bare Ru(0001) slab, reaction Ru(dmbd)(CO)3 → C9H9O3Ru* + H* (by C-H scission; Ru(dmbd)(CO)3 = tricarbonyl(2,3-dimethylbutadiene)ruthenium) at a full inhibitor layer of trimethoxy(propyl)silane (bound by Si(nPr)(OMe)3 → SiC6H15O3* + ½ H2; 1.9 per nm²), surface cell area 1.57 nm² | rev-vdW-DF2//r2SCAN+rVV10 (remark: not checked against measurements; the inhibitors move aside, over an unknown barrier) | energy change of reaction from isolated reactants to adsorbed products 0.53 eV